Calculated properties

r²SCAN-L gives the neutral Pd self-interstitial in monoclinic PtPdTeSe3 (Pc, No. 7) (supercell of 24 atoms) a mean density of states in a window of roughly ±0.4 eV centred on E_F of 0.375 states/eV per atom. PBEsol predicts that BaTiSn2O6 (P4mm) has an atomic volume of 13.1 Å³ per atom. LDA gives a (11-20) slab of rhombohedral NiAgCu2 (R-3m, No. 166) (slab thickness = 7.9 Å) (remark: doubtful: it includes the strain energy of another functional's geometry) an E_surf of 2.08 J/m^2. HSE06 gives monoclinic Hg3Zn2S5 (Cm, No. 8) a ΔE_f of -0.49 eV atom⁻¹. r2SCAN predicts that a (100) slab of orthorhombic Pt4Pd3 (Immm, No. 71) (slab thickness = 4.1 Å) has a computed band-gap energy of 0.00 eV. r2SCAN predicts that tetragonal U2O2Te (I4/mmm, No. 139) (remark: doubtful: it includes the strain energy of another functional's geometry) has a ΔE_f of -2.65 eV atom⁻¹. HSE12s gives a (11-20) slab of hexagonal Sc2SbTe (P6_3/mmc, No. 194) (slab thickness = 10.2 Å) a computed band-gap energy of 0.00 eV. r2SCAN gives a neutral Co-on-Al antisite defect (next to 6 Al and 4 Co) in tetragonal ScCo4Al8 (I4/mmm, No. 139) (26-atom simulation cell, with respect to the elemental phases) a formation energy of 0.88 eV. PET-OMAD-S (machine-learned potential) gives a (100) slab of tetragonal ScRh2Si (I4/mmm, No. 139) (slab thickness = 6.2 Å) an E_surf of 1.58 J/m^2. PBEsol gives triclinic Ba3CaW2O6F8 (P1, No. 1) (remark: doubtful) an effective mass of electrons of 2.93 m_e. r2SCAN gives a (101) slab of tetragonal La2Ni2Ag (P4/mbm, No. 127) (slab thickness = 11.8 Å) a mean nearest-neighbour (NN) spacing of 2.624 angstrom, a vertical distance between the film's topmost and bottommost nuclei of 11.20 angstrom and a shortest interatomic distance d_min of 2.357 angstrom. HSE06 predicts that orthorhombic ZrV2N4 (Cmcm, No. 63) has a ΔE_f of -1.15 eV atom⁻¹. PET-MAD-S 1.6 (machine-learned potential) predicts that substitutional Ga on the Si site in tetragonal SrRhGeSi2 (I4mm, No. 107) (1/10 substitution) has a substitution energy of -0.07 eV. OFR2 predicts that W has a mean density of states in a window of roughly ±0.4 eV centred on E_F of 0.521 states/eV per atom. PET-OMat-S (machine-learned potential) gives substitutional Sn on the Ti site in 211 MAX phase Ti2AlC (1/16 substitution) a substitution energy of 3.72 eV. HSE06 predicts that substitutional Na on the Hf site in monoclinic HfNb2C2 (C2/m, No. 12) (1/7 substitution) has a substitution energy of 4.89 eV. r²SCAN+D3(BJ)-ATM predicts that a neutral O monovacancy in trigonal AcCuTeO6 (P312, No. 149) (27-atom simulation cell, with respect to the elemental phases) has a formation energy of 2.43 eV. rVV10 gives monoclinic ZrSn2SSe5 (Cm, No. 8) a mean density of states in a window of roughly ±0.2 eV centred on E_F of 0.156 states/eV per atom. r²SCAN+D4 predicts that a neutral Se vacancy (site 3 of 4) in CdHg4SSe4 (Imm2) (30-atom cell, from the pure elements) has a formation energy of 1.96 eV. r2SCAN gives a neutral Sc vacancy (next to 3 As and 3 Sb) in Sc6Sb2As3Te (C2/m) (36-atom cell, from the pure elements) a formation energy of 3.92 eV. r²SCAN+D3(BJ) predicts that rhombohedral HfZr3Se8 (R-3m, No. 166) has a lattice parameter a of 7.560 angstrom and a c of 19.01 angstrom. PET-OMat-S (machine-learned potential) gives substitutional Ge on the Si site (site 7 of 8) in monoclinic RuCoNi6Si8 (Pm, No. 6) (1/16 substitution) a substitution energy of 0.55 eV. r²SCAN+rVV10 predicts that a neutral As-on-Ni antisite defect (4-fold site) in tetragonal La2PdNi3As4 (P-4m2, No. 115) (30-atom simulation cell, with respect to the elemental phases) (remark: doubtful: it includes the strain energy of another functional's geometry) has a formation energy of 0.85 eV. r²SCAN+SOC gives a (001) slab of orthorhombic Ba5Sb4 (Cmce, No. 64) (slab thickness = 18.0 Å) an electron affinity of 1.74 eV.